DFT results

Pd4Cu3Ga in Fmmm, No. 69 was studied in DFT-PBEsol, where its N(E) within ~0.4 eV of E_F equals 0.260 states/eV per atom.
Si3Nb2C2N3 in R3m, No. 160 (at p = 16 GPa) was studied in PET-OMat-S (machine-learned potential), where its atomic volume equals 9 Å^3/atom.
Within DFT-PBEsol, MnNi3Se2S2 in Cmm2 is found to have a lowest zone-center optical phonon frequency (negative if imaginary) of 99.31 cm-1.
Within DFT-PBEsol, TlRhS2 in R3m, No. 160 is found to have a lowest zone-center optical phonon frequency (negative if imaginary) of 39.64 cm-1.
Within PET-MAD-S 1.6 (machine-learned potential), AuAlS2 in P42/m is found to have a G_H of 7.79 GPa, an aggregate Young's modulus Y (VRH) of 19.51 GPa, a stiffness matrix element C11 of 15.58 GPa, a stiffness matrix element C12 of 4.27 GPa, a stiffness matrix element C13 of 8.56 GPa and a stiffness matrix element C33 of 73.35 GPa.
V4Mn5O12 in C2/c, No. 15 was studied in DFT-r2SCAN, where its cell length a equals 8.553 Å, its b equals 8.644 Å, its c equals 13.24 Å, its density equals 4.790 g/cm³, its mean nearest-neighbour (NN) spacing equals 1.992 Å and its β angle of the conventional unit cell equals 108.2 degrees.
double perovskite Sr2AlTaO6 in Fm-3m, No. 225 (+1% equibiaxial strain in (110)) was studied in r²SCAN0, where its calculated bandgap energy equals 6.1 eV.
Within DFT-PBEsol, ordered Si2.5Ge1.5C in Cm, No. 8 (at p = 12 GPa) is found to have a N(E) within ~0.2 eV of E_F of 0.110 states/eV per atom.
Within MACE-MPA-0 (machine-learned potential), CuMnS2 in P63/mmc, No. 194 is found to have an atomic volume of 17 Å^3/atom.
Within DFT-PBEsol, Gd2Cu2In in P4/mbm, No. 127 is found to have a ΔH_f of -0.4 eV atom⁻¹.
Within rSCAN, LuRu in Pm-3m, No. 221 (in the ScRu lattice) is found to have a N(E) within ~0.2 eV of E_F of 0.701 states/eV per atom and an average v_F of 6.586 10⁵ m/s.
MgZrCo2 in Fm-3m, No. 225 was studied in LAK, where its N(E) within ~0.2 eV of E_F equals 0.218 states/eV per atom and its average v_F equals 2.852 10⁵ m/s.
Within DFT-r2SCAN, Mg4NiPtS8 in C2/m (-1.6% uniaxial strain along [100]) is found to have an energy relative to the unstrained structure of 1.246 meV atom⁻¹ and an applied uniaxial stress (σ > 0 for tension) of -1.240 GPa.
CBr2O4 in Pna21, No. 33 was studied in r²SCAN+rVV10, where its electron effective mass m* equals 2.61 m0.
Ni3Cu2Co2 in C2/m, No. 12 was studied in WC, where its magnetization M equals 0.7 μB/atom.
C18H10Cl2N2O4 in P21/c, No. 14 (at p = 4.5 GPa) was studied in rVV10 (remark: without LO-TO splitting), where its highest optical phonon frequency at Γ equals 3214 cm-1.
Within MACE-MPA-0 (machine-learned potential), SnIn2Se2Te2 in I-4m2, No. 119 is found to have a ΔH_f of -0.3 eV atom⁻¹.
Within DFT-HSE06, Li4Co3IrTe8 in R-3m is found to have a calculated bandgap energy of 0.3 eV.
CuSn2Bi in P21/m, No. 11 was studied in DFT-PBEsol, where its N(E) within ~0.2 eV of E_F equals 0.504 states/eV per atom.
Ge2Sn7C in Imm2, No. 44 was studied in DFT-PBEsol, where its N(E) within ~0.2 eV of E_F equals 0.283 states/eV per atom.
Y3ScO6 in R-3, No. 148 (+2.25% equibiaxial strain in (10-10)) was studied in DFT-PBEsol (remark: doubtful), where its hole effective mass m_h* harmonically averaged over directions equals 1.567 m0.
Within DFT-r2SCAN, GaTaO4 in C2/m, No. 12 is found to have a ΔH_f of -2.7 eV atom⁻¹.
beta-RbCrCl3 in C2/m was studied in MS-B86bl, where its largest local magnetic moment (spin contribution) equals 3.755 μ_B.
Within PET-OMat-S+D3(BJ) (machine-learned potential), TeAsI in P21/m, No. 11 (+2.4% equibiaxial strain in (100)) is found to have an energy relative to the unstrained structure of 5.840 meV atom⁻¹ and an average in-plane stress (tensile positive) of 1.140 GPa.
Within DFT-PBEsol, Ta2CrOs in P4/mmm, No. 123 is found to have a stiffness matrix element C13 of 176.6 GPa, a stiffness matrix element C33 of 489.2 GPa, a stiffness matrix element C44 of 92.88 GPa, a Poisson's ratio ν_H in the Hill approximation of 0.315, an aggregate compressional wave velocity V_P of 5.095 km/s and a v_t (polycrystal) of 2.649 km/s.
Within r²SCAN-L, Sc4ZnC2Pb in P-6m2, No. 187 is found to have a calculated bandgap energy of 0.0 eV.
Sr2Pd4ZnSi3 in P-4m2, No. 115 was studied in OFR2, where its atomic volume equals 18 Å^3/atom.
RuO2 in P42/mnm (+3% shear strain between [110] and [001]) was studied in PET-OMAD-S (machine-learned potential), where its energy relative to the unstrained structure equals 2.943 meV atom⁻¹ and its shear stress equals 3.067 GPa.
W2FeB2 in P4/mbm, No. 127 (+0.5% strain applied along the [001] axis) was studied in PBEsol+SOC, where its N(E) within ~0.2 eV of E_F equals 0.504 states/eV per atom, its largest local magnetic moment (spin contribution) equals 1.504 μ_B and its maximum absolute m_orb over all atomic sites equals 0.104 μ_B.
CS2 in Pnma (at 1.5 GPa) was studied in r²SCAN+D3(BJ), where its atomic volume equals 23 Å^3/atom.
SnCd2STe2 in P-3m1 was studied in PET-OMat-S (machine-learned potential), where its stiffness matrix element C44 equals 21.35 GPa, its Poisson's ratio ν_H in the Hill approximation equals 0.330, its aggregate compressional wave velocity V_P equals 3.401 km/s, its v_t (polycrystal) equals 1.714 km/s and its elastic-constant Debye temperature T_D equals 190.2 K.
Co7Ag in P-6m2, No. 187 (+1.2% strain applied along the [11-20] axis) was studied in DFT-PBEsol, where its mean strain normal to the load axis equals -0.363 %.